{"formula": "Al4N3P", "sg": "Pm, #6", "case": "neutral antisite N on the P sublattice, 32-atom supercell, +1.5% in-plane biaxial strain, (001)-oriented in the ordered crystal's frame, pure-element reservoirs", "xc": "WC", "remark": "doubtful: it includes the strain energy of another functional's geometry", "formation energy [eV]": -2.5}
{"formula": "Co3Si", "sg": "P63/mmc", "xc": "LDA", "density of states within about 0.2 eV of the Fermi level [states/eV per atom]": 1.202, "largest spin moment on one atom [μB]": 0.000, "spin polarisation near the Fermi level [%]": -62.12}
{"formula": "ordered Mg0.25Cd0.75S0.5Se0.5", "sg": "Cm, #8", "xc": "PET-MAD-S 1.6 (machine-learned potential)", "formation energy [eV/atom]": -1.0}
{"formula": "wurtzite zinc monoxide", "case": "neutral Zn vacancy, O-rich limit, 36-atom supercell", "xc": "MACE-MPA-0 (machine-learned potential)", "formation energy [eV]": 1.1}
{"formula": "ordered Hf0.5Zr0.5GeO4", "sg": "I-4, #82", "xc": "LDA", "mean electron effective mass [m_e]": 0.78}
{"formula": "ScAuSi(11-20) surface", "sg": "P-6m2, #187", "case": "thickness t = 6.3 Å", "xc": "r2SCAN", "work function [eV]": 4.4}
{"formula": "ordered Mg0.5Cd0.5S0.5Se0.5(11-20) surface", "sg": "P3m1, #156", "case": "thickness t = 12.5 Å", "xc": "revPBE", "remark": "doubtful: it includes the strain energy of another functional's geometry", "surface energy [J/m2]": 0.2}
{"formula": "Mo3GeSi5", "sg": "Fmm2, #42", "case": "neutral Mo vacancy (next to 1 Ge and 9 Si), pure-element reservoirs, 27-atom supercell", "xc": "r2SCAN", "formation energy [eV]": 4.0}